Simulation summary

## YIrP [P213]
r2SCAN results
volume: 19.1 Å³ per atom

## indium(III) selenide [Cm]
r2SCAN results
net moment: 0.00 μB per atom

## LiBrO3·H2O [Cm]
rev-vdW-DF2 results
energy of formation: -0.79 eV per atom

## Pd2BiSb [P-6m2]
isotropic Eliashberg theory in PBEsol results
superconducting temperature by isotropic Eliashberg theory: 0.7 K

## CaZn2Al2 [I4/mmm]
r²SCAN+rVV10 results
net moment: 0.00 μB per atom

## CaSiH [Cmcm]
r2SCAN results
energy of formation: -0.48 eV per atom

## Mg6Al2Si [P-62m]
r2SCAN results
energy of formation: 0.00 eV per atom

## NaBeP [C2/m]
HSE06 results
calculated band gap: 2.20 eV